VS2 in Pa-3 by r²SCAN (remark: doubtful: it includes the strain energy of another functional's geometry) => energy relative to the octahedral (1T) structure -36.95 meV/atom
2H-vanadium ditelluride by HSE (remark: doubtful: it includes the strain energy of another functional's geometry) => energy relative to the octahedral (1T) structure 78.52 meV/atom